Calculations on P on Mg's site in Mg3CdTe4 (P-43m) (an ordered alloy) with HSE yield a nearest-neighbor P-Te distance (charge state -2) of 2.50 Å and a distance of the P atom from the lattice site, charge -2 of 2.32 Å.